GaInTeO6 [P321], partner: Ag(001) by DFT-r2SCAN => r²SCAN adhesion energy per unit area on silver (001) 1.27 J m⁻², Wad/W_coh with Ag(001) (r2SCAN) 0.63, r2SCAN interface energy with Ag(001) 1.34 J m⁻²
WAl2O6 [P4_2/mnm], partner: Ag(001), face: (1 0 0) by DFT-r2SCAN => r²SCAN adhesion energy per unit area on silver (001) 0.59 J m⁻², Wad/W_coh with Ag(001) (r2SCAN) 0.29, r2SCAN interface energy with Ag(001) 1.90 J m⁻²